Computed values

Ge3La8SSe4 [R-3m] / r2SCAN+rVV10 / ε″ (interband, 0.5 eV) 3.6 / ε″ (interband, 0.75 eV) 2.8 / ε″ (interband, 1 eV) 5.2 / ε″ (interband, 1.25 eV) 8.3 / ε″ (interband, 1.5 eV) 8.8 / ε″ (interband, 2 eV) 7.2
AgB2O6Zr [C2/c] / r²SCAN / maximum sphere-projected spin moment 0.39 μB